Relaxed structures from a DFT study of one N2 molecule in amorphous GeS2

They can include metastable forms, forms that only their symmetry keeps from distorting, and reference structures, such as a clean host or a free molecule. Many lattices were held, and may come from another functional. Learned potentials proposed many of the starting structures, and made any amorphous part.

A cell of the film with one added N2 (34 Ge, 2 N and 68 S atoms), relaxed in r2SCAN+rVV10:
104
Lattice="13.929 0.1517 0.3745 0.147 13.489 0.2666 0.3714 0.2651 14.7419" pbc="T T T"
S 8.361 0.616 0.345
S 8.449 10.816 0.441
Ge 8.766 6.204 0.569
Ge 6.357 1.364 0.691
S 1.192 10.844 0.948
S 12.035 2.129 0.962
S 3.109 2.813 0.989
S 10.094 7.698 1.569
S 4.658 5.822 1.741
Ge 2.626 6.736 1.83
S 13.118 8.349 2.204
S 8.351 4.906 2.346
S 1.033 0.733 2.627
Ge 0.833 9.453 2.642
Ge 12.763 1.064 2.788
S 5.95 1.888 2.827
S 1.292 5.213 2.757
S 11.764 12.645 2.822
S 11.881 4.967 2.974
S 6.925 8.71 3.03
Ge 10.012 6.15 3.168
S 2.759 8.47 3.229
Ge 13.367 6.526 3.446
S 4.698 11.743 3.921
S 7.996 12.347 3.865
S 5.921 7.371 4.239
S 10.66 9.8 4.243
Ge 6.636 10.611 4.161
Ge 6.093 13.477 4.207
S 3.081 2.968 4.475
S 0.348 10.619 4.503
Ge 12.158 11.392 4.614
Ge 1.339 1.608 4.658
S 11.976 1.808 4.769
S 9.592 6.743 5.27
S 13.465 3.004 5.506
S 13.283 7.206 5.571
Ge 11.282 8.166 5.603
S 5.8 0.893 5.997
S 5.448 4.653 6.096
S 2.075 13.309 6.124
S 7.173 10.033 6.236
Ge 6.221 8.045 6.381
Ge 3.404 3.837 6.496
S 11.545 12.419 6.531
S 1.962 5.513 6.843
Ge 3.786 0.502 6.888
S 4.168 8.589 7.133
S 9.66 3.899 7.82
S 7.47 6.84 7.843
S 11.179 8.661 7.773
Ge 11.648 10.805 8.047
S 3.245 2.308 8.112
Ge 3.159 6.905 8.146
Ge 6.113 5.109 8.17
S 4.486 12.112 8.186
S 13.86 10.873 8.825
N 7.64 9.764 8.978
S 8.52 0.39 9.053
Ge 8.594 2.596 9.297
S 12.742 4.531 9.332
N 6.709 10.277 9.307
S 12.118 0.79 9.362
S 6.491 3.303 9.436
S 1.567 7.936 9.359
S 4.444 5.716 9.505
Ge 13.864 12.848 9.645
Ge 10.577 4.641 9.728
S 10.441 11.005 9.877
Ge 3.263 11.751 9.998
S 1.677 13.385 10.321
S 1.722 4.589 10.446
S 9.821 6.629 10.388
Ge 10.435 13.142 10.515
Ge 2.655 9.423 10.628
S 9.802 3.048 11.104
S 4.616 8.593 11.179
Ge 13.517 4.638 11.428
S 4.587 12.299 11.729
S 7.543 10.137 12.024
S 3.773 2.241 12.085
S 12.915 2.65 12.304
S 13.032 6.622 12.329
Ge 2.699 4.172 12.38
Ge 10.804 6.772 12.403
S 1.389 10.013 12.399
Ge 5.36 10.304 12.401
S 10.608 13.178 12.665
S 4.291 5.604 12.94
S 10.649 8.888 13.066
Ge 8.332 12.863 13.582
S 10.126 5.176 13.808
Ge 8.579 9.388 13.847
S 1.114 4.383 13.954
S 1.438 0.584 14.063
Ge 3.498 1.505 14.159
Ge 14.064 2.553 14.219
Ge 2.565 9.674 14.284
S 6.801 3.629 14.4
S 7.425 7.553 14.408
S 4.763 10.07 14.527
S 2.118 7.534 14.598
Ge 4.85 4.57 14.844
S 5.313 13.625 14.947

A cell of the film with one added N2 (34 Ge, 2 N and 68 S atoms), relaxed in r2SCAN+rVV10:
104
Lattice="13.929 0.1517 0.3745 0.147 13.489 0.2666 0.3714 0.2651 14.7419" pbc="T T T"
S 8.37 0.63 0.372
S 8.473 10.834 0.444
Ge 8.756 6.222 0.555
Ge 6.361 1.371 0.705
S 1.161 10.849 0.939
S 12.034 2.127 0.956
S 3.107 2.817 0.994
S 10.106 7.701 1.546
S 4.657 5.833 1.74
Ge 2.625 6.747 1.824
S 13.116 8.346 2.202
S 8.348 4.921 2.331
S 1.025 0.716 2.632
Ge 0.824 9.459 2.638
Ge 12.757 1.06 2.782
S 5.945 1.892 2.84
S 1.301 5.223 2.763
S 11.759 12.641 2.812
S 11.888 4.966 2.963
S 6.973 8.739 3.047
Ge 10.02 6.154 3.148
S 2.76 8.489 3.213
Ge 13.37 6.526 3.444
S 8.028 12.374 3.915
S 4.735 11.739 3.951
S 5.921 7.411 4.225
S 10.657 9.802 4.235
Ge 6.684 10.626 4.2
Ge 6.111 13.488 4.232
S 3.059 2.96 4.475
S 0.341 10.62 4.502
Ge 12.152 11.394 4.609
Ge 1.329 1.587 4.664
S 11.961 1.803 4.759
S 9.597 6.741 5.251
S 13.454 2.983 5.513
S 13.281 7.208 5.568
Ge 11.281 8.168 5.593
S 5.8 0.92 6.012
S 5.418 4.654 6.077
S 2.089 13.292 6.127
S 7.203 10.024 6.275
Ge 6.237 8.036 6.378
Ge 3.379 3.837 6.49
S 11.543 12.422 6.526
Ge 3.79 0.507 6.898
S 1.95 5.521 6.851
S 4.186 8.584 7.137
S 9.669 3.892 7.811
S 7.49 6.782 7.795
S 11.171 8.663 7.764
Ge 11.642 10.806 8.04
S 3.222 2.314 8.111
Ge 6.103 5.084 8.148
Ge 3.167 6.904 8.149
S 4.525 12.139 8.216
S 13.85 10.868 8.825
S 8.521 0.387 9.046
N 7.692 9.542 9.109
N 6.726 10.082 9.23
Ge 8.595 2.592 9.283
S 12.742 4.533 9.333
S 12.116 0.788 9.351
S 6.481 3.269 9.396
S 1.575 7.938 9.358
S 4.457 5.715 9.502
Ge 13.86 12.845 9.64
Ge 10.576 4.642 9.72
S 10.425 11.007 9.863
Ge 3.265 11.755 9.999
S 1.672 13.384 10.314
S 9.821 6.635 10.366
S 1.722 4.598 10.451
Ge 10.435 13.142 10.51
Ge 2.655 9.427 10.63
S 9.789 3.055 11.096
S 4.609 8.599 11.204
Ge 13.514 4.643 11.429
S 4.568 12.307 11.743
S 7.524 10.203 12.044
S 3.774 2.247 12.087
S 12.916 2.652 12.3
S 13.021 6.624 12.334
Ge 2.699 4.176 12.383
Ge 10.792 6.782 12.386
S 1.379 10.02 12.393
Ge 5.343 10.319 12.422
S 10.616 13.183 12.658
S 4.29 5.607 12.946
S 10.637 8.9 13.042
Ge 8.343 12.886 13.597
S 10.091 5.189 13.783
Ge 8.577 9.413 13.843
S 1.112 4.385 13.956
S 1.442 0.587 14.063
Ge 3.502 1.51 14.161
Ge 14.065 2.554 14.216
Ge 2.547 9.68 14.284
S 6.8 3.633 14.409
S 7.414 7.587 14.411
S 4.742 10.086 14.545
S 2.113 7.538 14.592
Ge 4.848 4.574 14.849
S 5.319 13.632 14.953

A cell of the film with one added N2 (34 Ge, 2 N and 68 S atoms), relaxed in r2SCAN+rVV10:
104
Lattice="13.929 0.1517 0.3745 0.147 13.489 0.2666 0.3714 0.2651 14.7419" pbc="T T T"
S 8.365 0.616 0.341
S 8.448 10.817 0.439
Ge 8.768 6.208 0.567
Ge 6.362 1.365 0.692
S 12.037 2.127 0.961
S 3.113 2.812 0.989
S 1.189 10.849 0.952
S 10.1 7.7 1.563
S 4.663 5.823 1.738
Ge 2.632 6.738 1.825
S 13.126 8.35 2.206
S 8.356 4.91 2.345
S 1.041 0.74 2.623
Ge 0.841 9.454 2.644
Ge 12.771 1.066 2.788
S 5.958 1.892 2.827
S 1.299 5.216 2.754
S 11.778 12.643 2.822
S 11.887 4.969 2.969
S 6.949 8.723 3.032
Ge 10.018 6.152 3.164
S 2.769 8.472 3.224
Ge 13.373 6.527 3.445
S 4.72 11.745 3.926
S 8.015 12.364 3.878
S 5.93 7.39 4.235
S 10.67 9.802 4.242
Ge 6.664 10.622 4.167
Ge 6.106 13.485 4.214
S 3.091 2.978 4.472
S 0.359 10.615 4.508
Ge 12.171 11.39 4.616
Ge 1.348 1.619 4.652
S 11.985 1.81 4.768
S 9.596 6.743 5.266
S 13.472 3.013 5.499
S 13.286 7.203 5.571
Ge 11.286 8.165 5.601
S 5.803 0.907 6
S 5.455 4.663 6.095
S 2.082 13.319 6.117
S 7.202 10.036 6.24
Ge 6.234 8.055 6.38
Ge 3.41 3.848 6.493
S 11.556 12.418 6.531
S 1.969 5.526 6.838
Ge 3.787 0.516 6.885
S 4.179 8.6 7.132
S 9.658 3.901 7.821
S 7.478 6.849 7.844
S 11.177 8.658 7.772
Ge 11.635 10.804 8.047
S 3.245 2.321 8.11
Ge 3.167 6.916 8.145
Ge 6.118 5.119 8.17
S 4.489 12.13 8.185
S 13.838 10.862 8.852
N 7.548 9.794 8.995
S 8.507 0.399 9.05
Ge 8.589 2.603 9.3
S 12.743 4.529 9.332
N 6.584 10.247 9.32
S 12.109 0.784 9.363
S 6.49 3.317 9.441
S 1.569 7.94 9.357
S 4.447 5.726 9.503
Ge 10.579 4.64 9.728
Ge 13.854 12.841 9.658
S 10.396 11.007 9.853
Ge 3.266 11.752 9.995
S 1.674 13.384 10.317
S 1.724 4.591 10.446
S 9.823 6.629 10.386
Ge 10.419 13.14 10.508
Ge 2.651 9.426 10.634
S 9.801 3.05 11.105
S 4.592 8.58 11.217
Ge 13.518 4.639 11.427
S 4.589 12.298 11.726
S 7.537 10.137 12.022
S 3.774 2.239 12.083
S 12.916 2.652 12.303
S 13.033 6.624 12.328
Ge 2.701 4.169 12.379
Ge 10.804 6.775 12.401
S 1.384 10.028 12.401
Ge 5.356 10.305 12.41
S 10.602 13.171 12.657
S 4.293 5.6 12.941
S 10.648 8.892 13.059
Ge 8.329 12.862 13.581
S 10.127 5.18 13.806
Ge 8.578 9.389 13.843
S 1.117 4.383 13.954
S 1.44 0.584 14.062
Ge 3.501 1.504 14.157
Ge 14.066 2.554 14.218
Ge 2.562 9.681 14.285
S 6.806 3.628 14.398
S 7.426 7.555 14.407
S 4.759 10.09 14.537
S 2.125 7.539 14.592
Ge 4.855 4.567 14.843
S 5.318 13.626 14.947

A cell of the film with one added N2 (34 Ge, 2 N and 68 S atoms), relaxed in r2SCAN+rVV10:
104
Lattice="13.929 0.1517 0.3745 0.147 13.489 0.2666 0.3714 0.2651 14.7419" pbc="T T T"
S 8.316 0.482 0.301
Ge 8.777 6.253 0.556
Ge 6.335 1.255 0.72
S 12.018 2.141 0.946
S 3.135 2.774 1.024
S 1.384 10.806 0.972
S 10.075 7.769 1.568
S 4.716 5.751 1.789
Ge 2.688 6.671 1.877
S 13.187 8.357 2.19
S 8.353 4.962 2.338
S 1.024 0.815 2.614
Ge 0.928 9.417 2.645
Ge 12.754 1.091 2.774
S 1.298 5.168 2.759
S 11.819 12.637 2.8
S 5.954 1.758 2.872
S 11.869 5.014 2.916
Ge 10.011 6.208 3.16
S 6.984 8.633 3.174
S 2.811 8.39 3.291
Ge 13.392 6.523 3.425
S 4.699 11.6 4.008
S 7.993 12.253 3.987
S 10.723 9.803 4.239
S 5.972 7.269 4.345
Ge 6.658 10.511 4.329
Ge 6.066 13.357 4.274
S 3.112 2.936 4.526
S 0.431 10.611 4.482
Ge 1.273 1.707 4.646
Ge 12.243 11.383 4.585
S 11.949 1.859 4.739
S 9.619 6.762 5.28
S 13.406 3.128 5.427
S 13.316 7.187 5.556
Ge 11.325 8.166 5.602
S 5.687 0.745 6.07
S 5.47 4.577 6.18
S 1.828 13.413 6.174
S 7.163 9.937 6.42
Ge 6.199 7.963 6.492
S 11.643 12.433 6.488
Ge 3.434 3.729 6.58
Ge 3.641 0.374 6.895
S 1.938 5.362 6.904
S 4.094 8.449 7.117
S 9.714 4.061 7.801
S 11.239 8.673 7.768
S 3.862 11.764 7.937
S 7.444 6.84 7.986
Ge 11.687 10.827 8.014
S 3.288 2.177 8.194
Ge 3.103 6.795 8.186
Ge 6.117 5.079 8.253
S 8.705 0.55 8.844
S 13.856 10.864 8.867
N 7.057 11.052 9.118
N 6.638 12.083 9.172
S 12.18 0.831 9.278
Ge 8.696 2.711 9.258
S 12.817 4.603 9.339
S 1.495 7.859 9.35
S 6.57 3.303 9.507
S 4.406 5.629 9.551
Ge 13.897 12.87 9.616
Ge 10.654 4.74 9.716
S 10.366 11.075 9.755
Ge 3.137 11.654 10.013
S 9.898 6.709 10.405
Ge 10.481 13.208 10.412
S 1.637 13.321 10.443
S 1.756 4.538 10.488
Ge 2.587 9.332 10.635
S 4.603 8.544 11.035
S 9.891 3.128 11.075
Ge 13.549 4.636 11.454
S 4.594 12.24 11.609
S 7.555 9.956 11.754
S 3.793 2.189 12.128
Ge 5.398 10.233 12.238
S 12.922 2.647 12.305
Ge 2.739 4.13 12.421
S 13.091 6.615 12.384
Ge 10.868 6.791 12.423
S 1.384 9.887 12.454
S 10.572 13.259 12.565
S 4.354 5.545 12.968
S 10.678 8.906 13.066
Ge 8.275 12.871 13.426
Ge 8.544 9.349 13.665
S 10.164 5.207 13.825
S 1.147 4.352 13.986
S 1.417 0.558 14.085
Ge 3.487 1.46 14.196
Ge 14.065 2.541 14.222
Ge 2.665 9.608 14.277
S 7.421 7.535 14.357
S 4.87 10.02 14.387
S 6.834 3.53 14.457
S 2.208 7.48 14.64
Ge 4.9 4.511 14.879
S 8.674 11.066 14.982
S 5.271 13.542 14.977

A cell of the film with one added N2 (34 Ge, 2 N and 68 S atoms), relaxed in r2SCAN+rVV10:
104
Lattice="14.9965 0.2922 0.1177 0.3114 13.8391 -0.1146 0.1406 -0.1104 13.7035" pbc="T T T"
S 11.961 0.347 0.237
S 3.349 3.671 0.416
Ge 11.657 5.237 0.372
Ge 1.759 1.67 0.547
S 12.542 10.41 0.454
S 1.537 10.002 0.623
S 6.223 5.578 0.782
S 8.561 1.93 0.932
S 9.647 5.514 1.237
S 3.225 13.868 1.156
Ge 12.357 12.381 1.405
Ge 14.96 4.857 1.461
Ge 10.388 0.908 1.717
S 0.084 2.376 1.797
Ge 4.842 4.346 2.017
S 4.999 8.907 2.074
Ge 9.317 3.573 2.248
S 12.982 5.503 2.169
Ge 6.027 6.993 2.537
S 14.303 12.619 2.495
S 1.473 5.656 2.573
S 10.475 12.728 2.551
S 6.093 12.264 2.732
S 5.18 2.275 2.758
S 14.216 8.833 2.861
S 8.404 9.302 2.885
S 11.076 2.52 3.103
Ge 6.375 10.15 3.315
S 4.609 5.727 3.736
S 7.911 7.472 3.68
S 7.995 4.327 3.859
Ge 0.331 7.026 3.932
Ge 14.235 10.851 3.852
Ge 6.684 2.622 4.374
S 7.861 0.752 4.571
Ge 6.586 13.053 4.773
S 12.298 11.047 4.905
S 0.996 11.098 4.945
S 12.124 7.217 5.21
S 2.023 7.656 5.241
S 13.899 6.292 5.481
S 6.054 10.034 5.538
S 4.688 13.678 5.768
S 7.544 11.4 5.926
S 1.31 1.354 6.229
Ge 12.352 9.239 6.205
S 5.86 3.34 6.318
Ge 1.053 9.349 6.306
S 9.433 3.067 6.592
S 12.843 2.599 6.695
S 10.359 9.78 7.072
S 2.738 4.528 7.224
Ge 7.502 2.625 7.646
S 14.149 9.22 7.57
S 2.604 10.182 7.647
Ge 14.546 1.572 7.747
S 9.352 6.31 7.656
Ge 11.02 2.274 7.927
Ge 2.236 2.462 7.937
Ge 5.104 0.041 7.997
S 14.41 13.262 8.02
S 7.289 0.48 8.182
S 10.484 0.197 8.436
N 13.374 5.759 8.59
Ge 9.785 8.29 8.601
S 4.652 7.225 8.838
S 5.345 11.97 9.035
S 3.918 1.558 9.111
Ge 3.056 5.676 9.104
Ge 2.958 8.643 9.22
S 0.468 2.421 9.297
S 1.364 7.1 9.443
Ge 12.656 13.466 9.437
S 7.313 3.797 9.537
Ge 9.169 5.021 9.463
N 13.949 5.598 9.528
S 7.85 8.893 9.484
S 11.06 3.758 9.676
S 11.517 8.117 9.959
S 12.409 11.447 10.212
Ge 14.816 11.226 10.279
S 12.911 1.357 10.785
S 3.322 4.194 10.757
S 8.684 12.295 10.761
S 3.099 10.007 10.973
Ge 6.435 12.471 10.99
Ge 8.226 10.173 11.288
S 8.959 5.863 11.516
Ge 10.871 2.176 11.665
Ge 10.462 7.497 11.79
S 14.87 8.94 11.903
S 5.401 0.387 12.15
S 1.833 1.323 12.125
S 6.203 10.518 12.115
S 15.051 12.538 12.287
Ge 2.039 8.747 12.464
Ge 3.531 13.222 12.473
Ge 2.573 5.109 12.659
S 0.382 4.9 12.845
S 9.475 9.197 12.84
S 3.499 7.1 12.925
S 12.45 3.377 12.973
S 12.2 7.07 13.075
Ge 14.75 10.689 13.383

A cell of the film with one added N2 (34 Ge, 2 N and 68 S atoms), relaxed in r2SCAN+rVV10:
104
Lattice="14.9965 0.2922 0.1177 0.3114 13.8391 -0.1146 0.1406 -0.1104 13.7035" pbc="T T T"
S 12.035 0.356 0.267
Ge 11.648 5.269 0.343
S 3.255 3.671 0.487
S 12.565 10.421 0.54
Ge 1.62 1.617 0.581
S 1.546 10.033 0.627
S 6.137 5.713 0.823
S 8.644 1.864 0.995
S 9.599 5.495 1.133
S 3.047 13.815 1.238
Ge 14.917 4.874 1.479
Ge 12.455 12.412 1.462
Ge 10.507 0.939 1.779
S 14.964 2.681 1.933
Ge 4.827 4.345 1.991
Ge 9.359 3.584 2.226
S 12.944 5.574 2.155
S 4.788 8.892 2.302
S 14.448 12.633 2.467
S 5.275 2.253 2.609
S 1.448 5.611 2.62
Ge 5.905 7.003 2.65
S 10.624 12.792 2.673
S 5.964 12.259 2.798
S 14.296 8.844 2.892
S 8.251 9.31 2.853
S 11.164 2.62 3.096
Ge 6.252 10.156 3.407
S 7.829 7.49 3.713
S 8.01 4.321 3.817
S 4.569 5.612 3.797
Ge 14.369 10.882 3.842
Ge 0.347 7.006 3.983
Ge 6.712 2.593 4.282
S 7.86 0.715 4.549
Ge 6.554 13.062 4.805
S 1.14 11.084 4.937
S 12.442 11.15 4.895
S 12.131 7.326 5.165
S 2.048 7.6 5.293
S 13.851 6.323 5.511
S 6.048 10.058 5.641
S 4.675 13.706 5.815
S 7.552 11.429 5.949
S 5.851 3.306 6.207
Ge 12.428 9.333 6.166
S 1.327 1.328 6.288
Ge 1.113 9.34 6.307
S 9.462 3.038 6.503
S 12.856 2.516 6.62
S 10.464 9.894 7.057
S 2.838 4.5 7.262
Ge 7.51 2.657 7.546
S 9.486 6.359 7.491
S 14.196 9.258 7.554
S 2.633 10.144 7.685
Ge 14.542 1.587 7.776
Ge 11.034 2.266 7.868
Ge 5.093 0.068 8.041
Ge 2.227 2.472 7.983
S 14.432 13.275 8.093
S 7.271 0.555 8.24
S 10.473 0.209 8.433
Ge 9.944 8.304 8.49
S 4.633 7.206 8.931
S 5.327 11.945 8.99
S 3.849 1.509 9.195
Ge 3.054 5.64 9.158
S 0.409 2.553 9.279
S 7.324 4.009 9.304
Ge 9.263 5.088 9.304
Ge 2.908 8.593 9.257
S 1.317 7.023 9.45
S 7.99 8.875 9.353
Ge 12.63 13.471 9.456
S 11.144 3.813 9.561
S 11.685 7.978 9.826
S 12.368 11.444 10.208
Ge 14.774 11.202 10.281
S 12.89 1.36 10.804
S 3.315 4.169 10.818
S 8.581 12.305 10.795
S 3.04 9.993 10.981
Ge 6.324 12.307 11.011
Ge 8.273 10.131 11.182
S 9.031 5.897 11.375
Ge 10.869 2.278 11.614
Ge 10.565 7.496 11.666
S 14.857 8.916 11.942
S 6.201 10.253 11.952
N 7.214 2.632 12.109
S 1.748 1.278 12.164
S 5.237 0.103 12.31
S 14.996 12.524 12.279
Ge 2.025 8.732 12.497
N 6.45 3.301 12.564
Ge 3.319 13.08 12.567
Ge 2.56 5.105 12.706
S 9.642 9.247 12.68
S 0.364 4.923 12.869
S 12.459 3.401 12.96
S 3.488 7.098 12.964
S 12.232 7.085 13.042
Ge 14.745 10.68 13.399

A cell of the film with one added N2 (34 Ge, 2 N and 68 S atoms), relaxed in r2SCAN+rVV10:
104
Lattice="14.9965 0.2922 0.1177 0.3114 13.8391 -0.1146 0.1406 -0.1104 13.7035" pbc="T T T"
S 11.953 0.379 0.21
S 3.345 3.63 0.424
Ge 11.642 5.276 0.376
S 12.591 10.459 0.442
Ge 1.764 1.637 0.527
S 1.583 10.172 0.582
S 8.549 1.952 0.898
S 6.197 5.537 0.882
S 3.251 13.841 1.113
S 9.625 5.547 1.238
Ge 12.376 12.429 1.389
Ge 14.926 4.776 1.484
Ge 10.376 0.932 1.687
S 0.074 2.291 1.792
Ge 4.785 4.318 2.081
Ge 9.292 3.591 2.227
S 12.959 5.461 2.186
S 4.947 8.882 2.171
S 14.328 12.646 2.477
S 10.485 12.753 2.53
Ge 5.979 6.964 2.623
S 1.413 5.526 2.675
S 5.128 2.253 2.834
S 14.275 8.81 2.813
S 6.077 12.244 2.767
S 8.365 9.267 2.914
S 11.054 2.541 3.08
Ge 6.35 10.134 3.372
S 7.875 7.452 3.744
S 4.547 5.698 3.804
Ge 14.256 10.844 3.792
S 7.977 4.322 3.86
Ge 0.292 6.987 3.961
Ge 6.673 2.622 4.405
S 7.855 0.752 4.573
S 12.304 11.065 4.818
Ge 6.583 13.054 4.795
S 0.998 11.085 4.918
S 12.061 7.271 5.141
S 1.977 7.621 5.288
S 13.803 6.314 5.506
S 6.055 10.042 5.599
S 4.69 13.7 5.788
S 7.545 11.414 5.961
Ge 12.32 9.284 6.144
S 1.336 1.213 6.28
Ge 1.003 9.348 6.291
S 5.908 3.369 6.367
S 9.485 3.076 6.535
S 12.888 2.461 6.577
S 10.375 9.848 7.079
S 2.707 4.455 7.185
S 14.085 9.246 7.53
Ge 7.583 2.634 7.643
S 9.349 6.364 7.614
S 2.441 10.199 7.738
Ge 14.547 1.515 7.756
Ge 11.083 2.3 7.86
Ge 2.217 2.413 7.948
Ge 5.11 0.07 8.016
S 14.371 13.217 8.093
S 7.299 0.499 8.187
S 10.46 0.272 8.461
S 4.464 7.214 8.56
Ge 9.871 8.314 8.582
Ge 2.965 5.632 9.05
S 5.377 12.001 9.054
S 3.894 1.555 9.15
Ge 2.81 8.569 9.203
S 0.412 2.466 9.265
Ge 9.325 5.052 9.407
S 11.281 3.87 9.525
S 1.241 6.99 9.488
S 7.942 8.919 9.476
Ge 12.596 13.487 9.485
S 7.527 3.753 9.568
S 11.65 8.019 9.879
Ge 14.731 11.235 10.222
S 12.325 11.462 10.234
S 8.748 12.356 10.716
S 12.904 1.364 10.818
S 3.38 4.263 10.78
S 3.21 9.807 11.001
Ge 6.501 12.54 10.982
N 6.053 6.541 11.283
Ge 8.3 10.235 11.255
Ge 10.873 2.343 11.537
S 9.193 5.8 11.505
Ge 10.589 7.527 11.752
N 6.146 7.4 11.983
S 14.884 8.926 11.964
S 5.444 0.455 12.128
S 1.856 1.328 12.099
S 6.295 10.606 12.125
S 15.048 12.579 12.184
Ge 3.583 13.241 12.418
Ge 2.029 8.724 12.539
Ge 2.526 5.075 12.693
S 9.595 9.248 12.763
S 0.346 4.761 12.851
S 12.421 3.414 12.969
S 12.247 7.128 13.144
Ge 14.782 10.757 13.338
S 3.252 7.039 13.376

A cell of the film with one added N2 (34 Ge, 2 N and 68 S atoms), relaxed in r2SCAN+rVV10:
104
Lattice="14.9965 0.2922 0.1177 0.3114 13.8391 -0.1146 0.1406 -0.1104 13.7035" pbc="T T T"
S 11.959 0.427 0.257
Ge 11.668 5.332 0.431
S 3.365 3.693 0.481
S 12.594 10.509 0.506
Ge 1.791 1.701 0.587
S 1.588 10.194 0.656
S 8.562 2.017 0.947
S 6.215 5.591 0.945
S 2.958 0.065 1.302
S 9.648 5.608 1.286
Ge 12.383 12.482 1.446
Ge 14.948 4.845 1.539
Ge 10.385 0.989 1.734
S 0.1 2.36 1.848
Ge 4.801 4.374 2.145
S 12.98 5.52 2.245
S 4.97 8.934 2.226
Ge 9.311 3.653 2.276
S 14.339 12.702 2.527
S 10.493 12.813 2.585
S 1.441 5.612 2.709
Ge 6.001 7.018 2.686
S 6.106 12.3 2.811
S 5.147 2.311 2.897
S 14.275 8.869 2.879
S 8.39 9.319 2.959
S 11.074 2.598 3.121
Ge 6.378 10.191 3.416
S 7.902 7.507 3.797
S 8.005 4.38 3.917
S 4.571 5.754 3.87
Ge 14.27 10.905 3.851
Ge 0.313 7.051 4.015
Ge 6.701 2.679 4.461
S 7.882 0.808 4.618
Ge 6.611 13.11 4.84
S 12.321 11.126 4.881
S 1.018 11.146 4.967
S 12.088 7.323 5.205
S 1.999 7.685 5.336
S 13.833 6.369 5.562
S 6.078 10.1 5.641
S 4.72 13.757 5.833
S 7.571 11.469 6.005
Ge 12.345 9.34 6.2
S 1.383 1.285 6.33
Ge 1.025 9.411 6.344
S 5.946 3.422 6.428
S 12.929 2.509 6.622
S 9.523 3.114 6.588
S 10.396 9.894 7.132
S 2.762 4.526 7.245
S 14.111 9.309 7.586
Ge 7.621 2.674 7.697
S 9.389 6.399 7.66
Ge 14.594 1.577 7.805
S 2.48 10.258 7.774
Ge 11.129 2.344 7.91
Ge 2.262 2.482 8
Ge 5.139 0.12 8.062
S 14.431 13.279 8.149
S 7.332 0.538 8.234
S 10.511 0.32 8.523
Ge 9.899 8.352 8.628
S 4.506 7.285 8.659
Ge 3.002 5.698 9.116
S 5.391 12.045 9.091
S 3.938 1.614 9.2
S 0.454 2.536 9.312
Ge 2.838 8.642 9.26
Ge 9.373 5.09 9.456
S 1.271 7.057 9.534
S 7.966 8.945 9.52
Ge 12.657 13.542 9.539
S 7.575 3.79 9.624
S 11.333 3.918 9.57
S 11.681 8.07 9.925
Ge 14.78 11.282 10.304
S 12.376 11.519 10.291
S 3.378 4.302 10.831
S 8.757 12.386 10.765
S 12.959 1.419 10.876
Ge 6.51 12.562 11.027
S 3.185 9.91 11.051
Ge 8.318 10.263 11.298
N 6.059 6.527 11.351
Ge 10.922 2.395 11.583
S 9.248 5.83 11.556
Ge 10.627 7.571 11.799
N 6.288 7.391 12.013
S 14.891 8.988 12.016
S 5.461 0.47 12.191
S 1.883 1.371 12.161
S 6.304 10.615 12.153
S 15.073 12.63 12.27
Ge 3.596 13.277 12.501
Ge 2.039 8.784 12.587
Ge 2.545 5.134 12.743
S 9.62 9.287 12.807
S 0.366 4.834 12.908
S 12.455 3.469 13.029
S 12.28 7.18 13.197
S 3.315 7.106 13.356
Ge 14.79 10.805 13.414

A cell of the film with one added N2 (34 Ge, 2 N and 68 S atoms), relaxed in r2SCAN+rVV10:
104
Lattice="14.9965 0.2922 0.1177 0.3114 13.8391 -0.1146 0.1406 -0.1104 13.7035" pbc="T T T"
N 8.757 12.702 0.101
S 12.023 0.375 0.34
S 3.313 3.626 0.43
Ge 11.633 5.265 0.364
Ge 1.712 1.624 0.537
N 8.218 11.818 0.507
S 12.519 10.454 0.61
S 1.518 9.999 0.683
S 6.18 5.563 0.8
S 8.645 1.948 1.012
S 9.623 5.569 1.23
S 3.175 13.833 1.179
Ge 14.93 4.821 1.465
Ge 12.451 12.449 1.552
Ge 10.499 1 1.84
S 15.024 2.627 1.896
Ge 4.807 4.313 2.023
S 12.972 5.547 2.148
S 4.888 8.861 2.114
Ge 9.333 3.643 2.284
S 14.455 12.59 2.539
S 1.452 5.578 2.604
Ge 5.96 6.967 2.561
S 5.188 2.246 2.74
S 8.301 9.295 2.829
S 5.899 12.237 2.773
S 10.693 12.899 2.844
S 14.24 8.782 2.913
S 11.139 2.682 3.155
Ge 6.275 10.128 3.318
S 7.85 7.48 3.678
S 4.57 5.671 3.76
S 7.977 4.33 3.897
Ge 14.311 10.815 3.88
Ge 0.323 6.946 3.979
Ge 6.676 2.6 4.367
S 7.796 0.693 4.548
Ge 6.487 13.032 4.781
S 12.362 11.04 4.912
S 1.058 11.017 5.001
S 12.1 7.179 5.182
S 2.006 7.555 5.306
S 13.853 6.227 5.511
S 5.997 9.991 5.545
S 4.598 13.684 5.768
S 7.467 11.38 5.919
Ge 12.351 9.203 6.164
S 1.291 1.259 6.3
S 5.861 3.301 6.325
Ge 1.028 9.258 6.348
S 12.827 2.426 6.642
S 9.43 2.93 6.562
S 10.345 9.708 7.009
S 2.75 4.472 7.242
S 9.323 6.164 7.538
Ge 7.499 2.532 7.63
S 14.105 9.157 7.576
S 2.529 10.094 7.729
Ge 14.517 1.511 7.801
Ge 11.024 2.196 7.917
Ge 5.326 13.85 7.88
Ge 2.191 2.432 7.976
S 14.401 13.205 8.14
S 7.214 0.395 8.159
S 10.45 0.156 8.518
Ge 9.828 8.135 8.467
S 4.562 7.179 8.906
S 5.195 11.905 8.962
Ge 2.996 5.605 9.139
S 3.863 1.519 9.156
S 0.384 2.492 9.291
Ge 2.84 8.552 9.297
S 7.88 8.693 9.349
Ge 9.227 4.938 9.398
S 1.259 6.973 9.503
Ge 12.616 13.409 9.525
S 7.414 3.659 9.551
S 11.179 3.763 9.592
S 11.598 7.843 9.775
Ge 14.749 11.131 10.339
S 12.345 11.38 10.272
S 8.572 12.166 10.514
S 3.318 4.142 10.795
S 12.887 1.296 10.869
Ge 6.343 12.304 10.891
S 3 9.947 11.022
Ge 8.214 10.046 11.09
S 9.009 5.789 11.449
Ge 10.852 2.235 11.625
Ge 10.52 7.422 11.655
S 6.18 10.296 11.926
S 14.811 8.886 12.018
S 1.816 1.252 12.119
S 5.382 0.182 12.163
S 15.007 12.487 12.314
Ge 3.47 13.121 12.511
Ge 1.987 8.7 12.551
S 9.596 9.201 12.608
Ge 2.549 5.069 12.679
S 0.36 4.863 12.85
S 12.412 3.374 13.003
S 3.46 7.059 12.985
S 12.202 7.071 13.032
Ge 14.712 10.668 13.463
